With PET-OMat-S (machine-learned potential), we obtain for RbSr2AsBr2 (space group No. 187) a bulk modulus K of 22 GPa.
Calculations on bcc Fe with LDA yield an electronic DOS g(E$_{F}$) of 1.024 states/eV per atom, an average electron speed at the Fermi level of 4.268 10⁵ m/s, a spin polarization near E$_{F}$ of 32.86 %, an isotropic shear modulus μ (Hill approximation) of 118.5 GPa, an E$_{VRH}$ of 307.5 GPa and a c$_{11}$ of 361.8 GPa. As measured, it has a shear modulus of 80 GPa (α, 298 K), a Young's modulus of 200 GPa (bcc, average) and a C11 of 226 GPa (α, 298 K).